According to r²SCAN+U, Am2 Cr1 O7 Sb1 (#74) has an average Bader charge of Cr of 1.91 e, an average Bader charge of Am of 2.09 e, an average Bader charge of Sb of 3.06 e and an average Bader charge of O of -1.31 e.